Simulation summary

## Co<sub>2</sub>Fe<sub>12</sub>P<sub>7</sub> [#174]
r2SCAN results
maximum local magnetic moment: 2.43 μB
J<sub>s</sub>: 1.02 T
modulus of the electron spin polarization P(E<sub>F</sub>): 58 %
energy change from FM to the most stable non-FM ordering: 20 meV per magnetic atom

## Ta<sub>3</sub>Te [#12]
the RPA on formation and cohesion (on r2SCAN's orbitals) results
RPA energy of formation ΔE<sub>f</sub>: -0.12 eV/atom
RPA atomization energy per atom: 6.72 eV/atom

## Cu3VO5 [P2/c]
r2SCAN+U results
remark: the magnetic order is undecided
total magnetic moment per atom: 0.00 μ_B/atom

## InAg<sub>2</sub>SbO<sub>6</sub> [#2]
r2SCAN+rVV10 results
maximum local magnetic moment: 0.25 μB
J<sub>s</sub>: 0.00 T
energy change from FM to the most stable non-FM ordering: -16 meV per magnetic atom